First-principles data

BaNiP₂O₇ in P1̄ by r2SCAN+U => rms displacement at 298 K (P, a) 0.072 Å, rms displacement at 298 K (P, b) 0.088 Å, rms displacement at 298 K (P, c) 0.073 Å, rms displacement at 298 K (O, a) 0.096 Å, rms displacement at 298 K (O, b) 0.111 Å, rms displacement at 298 K (O, c) 0.093 Å
Sr₂CoTeO₆ in P2₁/c by r2SCAN+U => rms displacement at 298 K (Te, a) 0.055 Å, rms displacement at 298 K (Te, b) 0.055 Å, rms displacement at 298 K (Te, c) 0.056 Å, rms displacement at 298 K (O, a) 0.091 Å, rms displacement at 298 K (O, b) 0.097 Å, rms displacement at 298 K (O, c) 0.093 Å
BaGa₂Ge₂O₈ in P2₁/c by r2SCAN => rms displacement at 298 K (Ba, a) 0.093 Å, rms displacement at 298 K (Ba, b) 0.091 Å, rms displacement at 298 K (Ba, c) 0.110 Å, rms displacement at 298 K (Ga, a) 0.086 Å, rms displacement at 298 K (Ga, b) 0.081 Å, rms displacement at 298 K (Ga, c) 0.089 Å
CuNiFe₄O₈ in C2/m by r2SCAN+U => rms displacement at 298 K (Fe, a) 0.068 Å, rms displacement at 298 K (Fe, b) 0.063 Å, rms displacement at 298 K (Fe, c) 0.067 Å, rms displacement at 298 K (O, a) 0.075 Å, rms displacement at 298 K (O, b) 0.072 Å, rms displacement at 298 K (O, c) 0.072 Å
TiVO₄ in C2/m by r2SCAN+U => rms displacement at 298 K (Ti, a) 0.063 Å, rms displacement at 298 K (Ti, b) 0.065 Å, rms displacement at 298 K (Ti, c) 0.071 Å, rms displacement at 298 K (V, a) 0.063 Å, rms displacement at 298 K (V, b) 0.060 Å, rms displacement at 298 K (V, c) 0.061 Å
TiGeSi in Cmcm by r2SCAN => rms displacement at 298 K (Si, a) 0.069 Å, rms displacement at 298 K (Si, b) 0.070 Å, rms displacement at 298 K (Si, c) 0.069 Å
Ag₂HgSI₂ in Cmc2₁ by r2SCAN+rVV10 => rms displacement at 298 K (S, a) 0.197 Å, rms displacement at 298 K (S, b) 0.169 Å, rms displacement at 298 K (S, c) 0.163 Å, rms displacement at 298 K (I, a) 0.176 Å, rms displacement at 298 K (I, b) 0.198 Å, rms displacement at 298 K (I, c) 0.198 Å
C₂H₁₀CdCl₄N₂ in P2₁/c by r2SCAN+rVV10 => rms displacement at 298 K (N, a) 0.150 Å, rms displacement at 298 K (N, b) 0.179 Å, rms displacement at 298 K (N, c) 0.186 Å, rms displacement at 298 K (H, a) 0.208 Å, rms displacement at 298 K (H, b) 0.254 Å, rms displacement at 298 K (H, c) 0.261 Å